{"formula": "Nb2Mn3Au", "sg": "P6_3/mmc", "xc": "DFT-PBEsol", "mean atomic volume [Å3/atom]": 13.8}
{"formula": "KHgTe", "sg": "C2/m", "xc": "MACE-MPA-0 (machine-learned potential)", "enthalpy of formation [eV per atom]": -0.62}
{"formula": "Ni2CuAl", "sg": "P4/mmm", "xc": "DFT-r2SCAN", "elastic modulus C13 [GPa]": 168.0, "elastic modulus C33 [GPa]": 232.6, "elastic modulus C44 [GPa]": 146.0, "Hill-averaged Poisson ratio": 0.297, "longitudinal sound velocity vl (polycrystalline) [km s⁻¹]": 6.312, "vt (polycrystal) [km s⁻¹]": 3.392}
{"formula": "Pt5Cu", "sg": "P-6m2", "xc": "DFT-r2SCAN", "calculated density [g/cm3]": 19.38, "nearest-neighbor distance averaged over all atoms [Å]": 2.683, "a-axis lattice constant [Å]": 2.723, "cell parameter along the c axis [Å]": 13.86, "average Pt-site bond length (12 nearest neighbors) [Å]": 2.775}